Simulation summary

Calculations on ordered Sn0.5Si0.25Ge0.25O2 in Immm with r²SCAN (remark: doubtful: it includes the strain energy of another functional's geometry) yield an enthalpy of formation of -2.04 eV atom⁻¹.
Calculations on antifluorite potassium hexachlororhenate in Fm-3m with PBEsol yield an enthalpy of formation of -1.31 eV atom⁻¹. When it is measured, the formation enthalpy is -1312 kJ/mol (cubic, 298 K).
Calculations on BaSrHfPbO6 in Pmm2 with PBE yield an enthalpy of formation of -2.52 eV atom⁻¹.
Calculations on FePtNi2 in Fm-3m with MACE-MPA-0 (machine-learned potential) yield an enthalpy of formation of -0.04 eV atom⁻¹.
With SevenNet-0 (machine-learned potential), we obtain for TiWCr2C2 in P4mm an enthalpy of formation of -0.40 eV atom⁻¹.
Calculations on GST124 (GeSb2Te4) in I-4m2 with PBE yield an enthalpy of formation of -0.01 eV atom⁻¹. As measured, GeSb2Te4 (phase not stated) has a formation enthalpy of -92 kJ/mol, or -0.136 eV/atom.
Calculations on InAlO3 in R3 with SevenNet-0 (machine-learned potential) yield an enthalpy of formation of -2.19 eV atom⁻¹.
Calculations on Li4Br3Cl in Pm-3m with r²SCAN yield an enthalpy of formation of -1.90 eV atom⁻¹.
With MACE-MPA-0 (machine-learned potential), we obtain for RuCoSnAl in P4mm an enthalpy of formation of -0.26 eV atom⁻¹.
With r²SCAN, we obtain for PtMoTe4 in P-3m1 (remark: doubtful: it includes the strain energy of another functional's geometry) an enthalpy of formation of -0.21 eV atom⁻¹.
Calculations on In3Te2S in P-3m1 with SevenNet-l3i5 (machine-learned potential) yield an enthalpy of formation of -0.33 eV atom⁻¹.
With PBE, we obtain for CdV2P4O14 in P-1 an enthalpy of formation of -2.15 eV atom⁻¹.